| crystal | system | method | remark | indium-115 quadrupolar coupling C_Q [MHz] | asymmetry parameter η of the electric field gradient tensor |
|---|---|---|---|---|---|
| amorphous InGaZnO4 of low density (4.75 g/cm³) | In atom (bonded to 6 O; 3.39 Å from the defect) at an O vacancy holding one H (charge -1; as H on metal; the missing O was bonded to 3 In; nearest metals In at 2.0 Å, In at 2.2 Å, In at 2.3 Å, Ga at 3.2 Å and Zn at 3.6 Å) | r²SCAN | such values missed their lab check, which had only other elements; a learned potential made the glass; it may ionize in a larger cell; metals trap two of the electrons, and in HSE06 such forms are almost never as stable as charge +1 | -248 | 0.71 |